| Compound | Case | Method | Remark | Result |
|---|---|---|---|---|
| initially bare amorphous HfO2, then modified (O replaced by 2 Cl: 2.5 per nm²) | recoil ejection of HfCl4 from the surface, kick along the outward normal to the group HfCl4 as a whole with ligands that it shared with its neighbours, which has 2 Hf-O and 4 Cl-Hf bonds to the surface and whose Hf lies 2.38 Å below the highest atom, 1.19 nm² cell at 0 K, one trajectory after a recoil of 12.88 eV | r2SCAN molecular dynamics | may be off, as the trajectory didn't conserve energy well; a learned potential made the glass | gain in potential energy (at 287.03 fs) 8.89 eV |
| β-Si$_{3}$N$_{4}$(0001) with 6.0 nm⁻² surface Si–H species and 6.0 nm⁻² NH | one impact of a neutral 25 eV Ar atom, impinging along the normal, aimed 0.1 Å from the highest Si, with the line 0.90 Å from an H atom 1.0 Å over the top and 0.10 Å from an Si atom 0.1 Å under the top, surface at 0 K, depths below the host's highest atom (above it negative) | r2SCAN molecular dynamics | one trajectory, not a mean | gain in potential energy (at 1.2 fs) 0.00 eV; gain in potential energy (at 7.1 fs) 0.16 eV; gain in potential energy (at 13 fs) 1.12 eV; gain in potential energy (at 18.9 fs) 3.56 eV; gain in potential energy (at 26.3 fs) 12.78 eV; gain in potential energy (at 28.4 fs) 14.63 eV |